Simulation summary

1. ilmenite TiFeO3 (R-3, #148): MACE-MPA-0 (machine-learned potential) lowest optical phonon at the zone centre (negative if imaginary) 128.1 cm⁻¹